Simulation summary

formula, space group, case, functional, remark, isotropic ²⁹Si hyperfine coupling a [MHz], axial ²⁹Si hyperfine coupling b (A∥ = a + 2b) [MHz]
α-quartz SiO2, P3221, "F on O's site next to interstitial H, charge -1, spin 1/2, about C1 symmetry, nucleus: Si with 1 H at 1.63 Å, 3 O at 1.67 to 1.71 Å, 1 F at 1.68 Å and 1 Si at 2.58 Å, 2.58 Å from the atom with the most spin", DD-PBE0 on HSE06 geometries, this charge is never the stable one; the isotropic part lacks core polarization, 30.0, -9.02
diamond cubic Si, -, "interstitial Y atom, charge +2, spin 1/2, about C3v symmetry, nucleus: Si with 4 Si at 2.31 to 2.54 Å and 1 Y at 2.55 Å, 2.55 Å from the atom with the most spin", r2SCAN on HSE06 geometries, the isotropic part lacks core polarization, -97.1, -4.55
β-Si3N4, P63/m, "interstitial C atom, charge +3, spin 1/2, about Cs symmetry, nucleus: Si with 4 N at 1.72 to 1.75 Å, 4.32 Å from the atom with the most spin", DD-PBE0 on HSE06 geometries, the isotropic part lacks core polarization, -14.0, -1.61
4H-SiC, -, "pair made of a B substitutional on C and a B substitutional on C, 4H polytype, charge -1, spin 1/2, on the quasi-cubic site of C and the quasi-cubic site of C, about Cs symmetry, nucleus: Si with 4 C at 1.88 to 1.89 Å, 4.78 Å from the atom with the most spin, mean of 2 alike", DFT-HSE06, the isotropic part lacks core polarization, -5.43, -1.58